Simulation summary

At the r2SCAN level, wurtzite AlN with In on 4.17% of the cation sites and Y on 4.17% of the cation sites (stress-free, one quasi-random Al44In2Y2N48 cell) (remark: the same calculation in r2SCAN+rVV10 missed its lab check) shows an optical permittivity perpendicular to c of 4.41 and an optical permittivity along c of 4.58.
At the HSE06 level, wurtzite AlN alloyed with Sr and Sn at 4.17% and 4.17% of the cation sites, respectively (zero stress, one Al44Sr2Sn2N48 special quasirandom structure (SQS)) (remark: the same calculation in r2SCAN+rVV10 missed its lab check) shows an optical permittivity perpendicular to c of 4.32 and an optical permittivity along c of 4.48.
According to r2SCAN+rVV10, Yb-substituted wurtzite AlN (33.3% cation-site substitution) (zero stress, one Al32Yb16N48 special quasirandom structure (SQS)) (remark: this method missed its lab check) has an optical permittivity perpendicular to c of 5.01 and an optical permittivity along c of 5.16.
According to LDA, wurtzite AlN with Ca on 16.7% of the cation sites and Ti on 16.7% of the cation sites ((0001) film at +3% biaxial strain, one quasi-random Al32Ca8Ti8N48 cell) (remark: the same calculation in r2SCAN+rVV10 missed its lab check) has an optical permittivity perpendicular to c of 5.71 and an optical permittivity along c of 6.01.
According to HSE06, Ga-substituted wurtzite Al0.83Sc0.17N (33.3% cation-site substitution) (zero stress, one Al24Ga16Sc8N48 special quasirandom structure (SQS)) (remark: the same calculation in r2SCAN+rVV10 missed its lab check) has an optical permittivity perpendicular to c of 4.76 and an optical permittivity along c of 4.92.
According to LDA, wurtzite AlN alloyed with Ca and Ta at 16.7% and 8.33% of the cation sites, respectively (zero stress, one Al36Ca8Ta4N48 special quasirandom structure (SQS)) (remark: the same calculation in r2SCAN+rVV10 missed its lab check) has an optical permittivity perpendicular to c of 5.21 and an optical permittivity along c of 5.41.
According to PBEsol, Be-substituted wurtzite ZnO (25% cation-site substitution) ((0001) film, equibiaxial strain -3%, one SQS realization, cell contents Zn36Be12O48) (remark: the same calculation in r2SCAN+rVV10 missed its lab check) has an optical permittivity perpendicular to c of 4.27 and an optical permittivity along c of 4.50.
According to LDA, wurtzite AlN alloyed with In and La at 4.17% and 4.17% of the cation sites, respectively (zero stress, one Al44In2La2N48 special quasirandom structure (SQS)) (remark: the same calculation in r2SCAN+rVV10 missed its lab check) has an optical permittivity perpendicular to c of 4.85 and an optical permittivity along c of 5.02.